We ran RPBE on r2SCAN geometries on one impact of a neutral 50 eV Ar atom on fluorinated monoclinic HfO2(-111), with 18.3 F per nm² (incident at 75° from the normal, on a line that passes 0.66 Å from F 1.8 Å above the top and 1.29 Å from F 1.0 Å above the top, slab at 0 K) (remark: not checked against measurements; one trajectory, not a mean) and found that its total-energy difference, final state (relaxed slab, departed species at rest) minus initial state (undisturbed slab, free projectile) is 1.02 eV.